Computed values

melt-quenched amorphous InGaZnO$_4$ (quench rate 3 K/ps), Ga atom (neighbours O at 1.78, 1.80 and 1.81 Å; nearest metal Ga at 2.58 Å; 1.83 Å from the defect) at an O vacancy (charge +1; the missing O was bonded to 3 Ga; nearest metals Ga at 1.8 Å, Ga at 2.0 Å, Ga at 2.4 Å, Ga at 2.8 Å and Zn at 3.4 Å)
functional: r2SCAN
remark: a learned potential made the glass; this form is never the stable one in HSE06
s-projected atomic spin population (PAW sphere): 0.009 electrons
p component of the local spin magnetization in the PAW sphere: 0.052 electrons
l = 2 spin population in the atom's PAW augmentation sphere: 0.027 electrons